| crystal | symmetry | system | theory | remark | result |
|---|---|---|---|---|---|
| Sc2O2S | P63/mmc | Sc vacancy | r2SCAN with HSE06 band edges | - | transition level ε(+/2-) measured from the VBM 0.78 eV; transition level ε(+/2-) measured down from the CBM 2.41 eV; transition level ε(2-/3-) measured from the VBM 0.96 eV; transition level ε(2-/3-) measured down from the CBM 2.22 eV |
| wurtz-stannite HgCu2SiS4 | - | V_S center, Wyckoff site 2a, x = 0, y = 0.36, z = 0.09 | r2SCAN with HSE06 band edges | - | no. of unpaired electrons for defect charge 0 0.00; no. of unpaired electrons for defect charge -1 1 |
| rutile SnO2 | P42/mnm | Al on Sn's site next to Sb on Sn's site | HSE06 | - | E_bind (Al_Sn^0 + Sb_Sn^+ ⇌ (Al_Sn–Sb_Sn)^+, energy cost of separating the pair) 0.12 eV; E_bind (Al_Sn^- + Sb_Sn^+ ⇌ (Al_Sn–Sb_Sn)^0, energy cost of separating the pair) 0.42 eV |
| YSeI | Pmmn | - | r2SCAN+rVV10 | - | monolayer thickness excluding van der Waals radii 6.66 Å; stacking period per layer in the parent crystal 8.85 Å; shortest interlayer contact 4.19 Å |
| Al3InN4 | Cm | Mg_In center, reservoirs: phases into which the host would decompose | r2SCAN with HSE06 band edges | further charges may be stable | formation energy at the VBM for charge state 0 1.21 eV; formation energy at the VBM for charge state -1 1.87 eV |
| Zn4SeS3 | P-43m | Li_Zn center | r2SCAN with HSE06 band edges | further charges may be stable | no. of unpaired electrons for defect charge 0 1; no. of unpaired electrons for defect charge -1 0.00 |
| SnSrS3 | Pnma | S_i center, at the defect's most favorable μ limit | r2SCAN with HSE06 band edges | - | formation energy at the VBM for charge state +2 0.73 eV; formation energy at the VBM for charge state +1 1.46 eV; formation energy at the VBM for charge state 0 1.93 eV |
| SrBaO2 | R-3m | Sr_Ba center, at the defect's most favorable μ limit | r2SCAN with HSE06 band edges | Its formation energy is below zero at every Fermi level, so either the crystal takes up this defect in bulk, or a competing phase that would limit it isn't listed | formation energy at the VBM for charge state 0 -0.17 eV |